Calculated properties

crystal; symmetry; case; theory; result; observed
La2Ni3As4; P-4m2; -; r2SCAN; ΔH_f -0.97 eV per atom; -
CoNiSi4; P4/mmm; -; r2SCAN; atomic volume 12.6 Å3/atom; -
BaTa2O6 (barium metatantalate); Pbam; start: r²SCAN; G0W0 from r2SCAN; "lowest direct r2SCAN+G0W0 bandgap 5.55 eV; G₀W₀/r²SCAN gap difference E_g(direct) − E_g(fundamental) 0.67 eV"; BaTa2O6 (tetragonal, P4/mbm): band gap 3.8 eV
Bi2SeS2 (0001); R-3m; -; r2SCAN+rVV10; valence band maximum below the vacuum level 6.40 eV; -